Calculated properties

Crystal	Symmetry	Functional	Result
Y3Cu7Al2	R-3m	r²SCAN	electrons per atom (filled shells, Y 4d) 2.3; band centre from the Fermi level (filled shells, Y 4d) -2.21 eV; electrons per atom (filled shells, Cu 3d) 9.7; band centre from the Fermi level (filled shells, Cu 3d) -3.34 eV; electrons per atom (filled shells, Al 3p) 2.5; band centre from the Fermi level (filled shells, Al 3p) -3.49 eV
orthorhombic Ca3Pt2Sb3	Cmcm	r²SCAN	electrons per atom (filled shells, Pt 5d) 9.3; band centre from the Fermi level (filled shells, Pt 5d) -3.44 eV; electrons per atom (filled shells, Sb 5s) 1.7; band centre from the Fermi level (filled shells, Sb 5s) -9.91 eV; electrons per atom (filled shells, Sb 5p) 4.1; band centre from the Fermi level (filled shells, Sb 5p) -3.30 eV
trigonal PbInSbBr6	P-31c	r²SCAN+rVV10	electrons per atom (filled shells, Pb 6s) 2.0; band centre from the valence band top (filled shells, Pb 6s) -7.69 eV; electrons per atom (filled shells, Pb 6p) 1.4; electrons per atom (filled shells, In 5s) 1.9; band centre from the valence band top (filled shells, In 5s) -2.87 eV; electrons per atom (filled shells, In 5p) 0.8
rhombohedral Cs3Rb3AlF8	R-3m	r²SCAN	electrons per atom (filled shells, F 2p) 5.8; band centre from the Fermi level (filled shells, F 2p) -6.71 eV
hexagonal CeZnTl	P63/mmc	r²SCAN	electrons per atom (filled shells, Tl 6s) 1.4; band centre from the Fermi level (filled shells, Tl 6s) -6.95 eV; electrons per atom (filled shells, Tl 6p) 2.7; band centre from the Fermi level (filled shells, Tl 6p) -1.72 eV
tetragonal Ba2MgAu4Sb3	P-4m2	r²SCAN+rVV10	electrons per atom (filled shells, Ba 5p) 6.0; band centre from the Fermi level (filled shells, Ba 5p) -13.82 eV; electrons per atom (filled shells, Au 5d) 9.7; band centre from the Fermi level (filled shells, Au 5d) -5.01 eV; electrons per atom (filled shells, Sb 5s) 1.8; band centre from the Fermi level (filled shells, Sb 5s) -9.82 eV
tetragonal CaAgBiF6	P42nm	r²SCAN	electrons per atom (filled shells, F 2p) 5.7; band centre from the valence band top (filled shells, F 2p) -3.94 eV
Fe3Ni20B6	Fm-3m	r²SCAN	electrons per atom (filled shells, Fe 3d) 6.5; band centre from the Fermi level (filled shells, Fe 3d) -3.84 eV; electrons per atom (filled shells, Ni 3d) 8.8; band centre from the Fermi level (filled shells, Ni 3d) -2.29 eV; electrons per atom (filled shells, B 2p) 2.8; band centre from the Fermi level (filled shells, B 2p) -4.92 eV